Calculated properties

formula, system, functional, remark, binding energy (positive if bound) relative to 2 separate atoms of interstitial H 2.8 Å into the amorphous Al2SiO5 (Fermi level at the VBM of GaN) [eV]
O vacancy decorated with 2 H atoms in the interfacial region of Al2SiO5 on GaN(0001), "0.8 Å into the amorphous Al2SiO5 from interface 1, the Ga face, (0001), of GaN against Al2SiO5", DFT-r2SCAN, one site in one model; a lower structure may be missing; the passivant doesn't stay bonded at the defect; its depth differs with its charge; not checked against measurements, -2.32